Calculated properties

1. NaMgAs [P4/nmm]: GW (G₀W₀@LDA) calculated smallest valence-to-conduction band gap at the same k-point 1.622 eV
2. PtCoO2 [R-3m], +2% uniaxial strain along [0001]: PET-OMat-S (machine-learned potential) average volume per atom 11 A^3/atom
3. Mg4Zn3O7 [R-3m], biaxial ε∥ = +1.2%, (0001) plane: r2SCAN+D4 calculated band gap 2.6 eV
4. Mn3InC [Pm-3m], on the lattice of Ti3InC: WC net spin moment 1.9 μB per atom